cubic Sc4RuAl [F-43m, cubic] by r2SCAN -> energy of formation -0.41 eV/atom
orthorhombic Ca7Rh20B14 [Fmmm, orthorhombic] by r2SCAN -> energy of formation -0.69 eV/atom
orthorhombic K2TiSeS2 [Cmcm, orthorhombic] by r²SCAN+rVV10 -> energy of formation -1.57 eV/atom
Ga5I4Br [I4] by r²SCAN+rVV10 -> energy of formation -0.30 eV/atom
tetragonal Sr11Bi10 [I4/mmm, tetragonal] by r²SCAN+rVV10 -> energy of formation -1.06 eV/atom
orthorhombic SrY2Te4 [Cmcm, orthorhombic] by r²SCAN+rVV10 -> energy of formation -1.78 eV/atom
rhombohedral EuSn2Br6 [R-3m, rhombohedral] by r²SCAN+rVV10 -> energy of formation -1.27 eV/atom
NiPdTeO6 [P42nm] by r²SCAN+U -> energy of formation -1.01 eV/atom
monoclinic Cs6AlAs3 [P21/m, monoclinic] by r²SCAN+rVV10 -> energy of formation -0.64 eV/atom
trigonal Ti10GeSb6 [P-31m, trigonal] by r2SCAN -> energy of formation -0.62 eV/atom
cubic Cr4PtGa17 [F-43m, cubic] by r2SCAN -> energy of formation -0.14 eV/atom
monoclinic Cs2Y2PaSe6 [C2/m, monoclinic] by r²SCAN+rVV10 -> energy of formation -1.94 eV/atom
tetragonal Nb3Mo2Au [P4/mmm, tetragonal] by r2SCAN -> energy of formation -0.09 eV/atom
trigonal YbMg2Bi2 [P-3m1, trigonal] by r²SCAN+rVV10 -> energy of formation -0.65 eV/atom
Au2GaGe [R3m] by r2SCAN -> energy of formation 0.03 eV/atom
hexagonal Sc4ZnGeC2 [P-6m2, hexagonal] by r2SCAN -> energy of formation -0.60 eV/atom
monoclinic TiPtCu2 [P21/m, monoclinic] by r2SCAN -> energy of formation -0.47 eV/atom
monoclinic NaTlFe2Cl8 [C2/m, monoclinic] by r²SCAN+U+rVV10 -> energy of formation -1.23 eV/atom
monoclinic Rb2UO2Se2 [C2/m, monoclinic] by r²SCAN+rVV10 -> energy of formation -2.25 eV/atom
rhombohedral FrPuF6 [R-3, rhombohedral] by r²SCAN+U -> energy of formation -3.36 eV/atom
orthorhombic NbBr2F2 [Immm, orthorhombic] by r²SCAN+rVV10 -> energy of formation -2.19 eV/atom
orthorhombic TaV2B [Cmcm, orthorhombic] by r2SCAN -> energy of formation -0.48 eV/atom
triclinic CuS2Cl6 [P-1, triclinic] by r²SCAN+rVV10 -> energy of formation -0.45 eV/atom
tetragonal LaAlSn [I41md, tetragonal] by r2SCAN -> energy of formation -0.69 eV/atom
orthorhombic Y3PdSi3 [Imm2, orthorhombic] by r2SCAN -> energy of formation -0.90 eV/atom
tetragonal La5MgGa4 [P4/mmm, tetragonal] by r2SCAN -> energy of formation -0.52 eV/atom
monoclinic MnP4O12 [P21/c, monoclinic] by r²SCAN+U -> energy of formation -2.21 eV/atom
tetragonal TiNb5Ru10B4 [P4/m, tetragonal] by r2SCAN -> energy of formation -0.57 eV/atom
orthorhombic CsNaHfSe3 [Cmcm, orthorhombic] by r²SCAN+rVV10 -> energy of formation -1.53 eV/atom
Pd2AgAu3 [P4/mmm] by r2SCAN -> energy of formation -0.10 eV/atom
NbRh [P2/m] by r2SCAN -> energy of formation -0.43 eV/atom
monoclinic C3H2AgN3O2 [P21/c, monoclinic] by r²SCAN+rVV10 -> energy of formation -0.11 eV/atom